First-principles data

Ru(0001) (clean surface), reaction [C6H6N]* + CoCp2 → C5H5* + [C6H6N]Co(C5H5)* (CoCp2 = bis(cyclopentadienyl)cobalt) at a full inhibitor layer of aniline (bound by aniline → C6H6N* + ½ H2; 1.9 per nm²), surface cell area 1.57 nm² by rev-vdW-DF2//r2SCAN+rVV10 (remark: not checked against measurements) -> energy of the transition state with respect to the separated reactants -0.31 eV, energy barrier with respect to the adsorbed state 0.65 eV, energy of the adsorbed products relative to the separated reactants -0.83 eV
amorphous HfO2 with 6.7 OH per nm², reaction O-H* + HfCl4 → O-HfCl3* + HCl at a full inhibitor layer of 1,3-dimethylimidazol-2-ylidene (bound by IMe + H* → C5H9N2*; 0.8 per nm²), 1.19 nm² cell by ωB97M-V//r2SCAN+rVV10 (remark: not checked against measurements; from a constrained structure, not a true saddle; one patch of a glass that a learned potential made; the products lie above the transition state) -> energy of the transition state with respect to the separated reactants -1.80 eV, increase in TS energy caused by the inhibitor, relative to the uninhibited surface, each at its best site -0.20 eV
W(110) (clean surface), reaction Ru(EtCp)2 → C14H17Ru* + H* (by C-H scission; Ru(EtCp)2 = bis(ethylcyclopentadienyl)ruthenium) at a full inhibitor layer of aniline (bound by aniline → C6H6N* + ½ H2; 2.7 per nm²), less one molecule per cell,, surface cell area 1.48 nm² by optB88-vdW//r2SCAN+rVV10 (remark: not checked against measurements; a higher saddle may lie on the way; a spectator ligand has slipped on or left its metal; an unconfirmed saddle) -> energy of the transition state with respect to the separated reactants -0.23 eV, energy barrier with respect to the adsorbed state 0.95 eV, increase in TS energy caused by the inhibitor, relative to the uninhibited surface, each at its best site 2.89 eV
TiN(111) surface with a full O monolayer at bulk-continuation N sites, one in three O present as O-H, reaction O-H* + WCl5 → O-WCl4* + HCl, surface cell area 0.93 nm² by RPBE//r2SCAN+rVV10 (remark: r2SCAN+rVV10 missed its lab check on barriers; a lower path may exist; other bonds change too) -> energy of the transition state with respect to the separated reactants 1.26 eV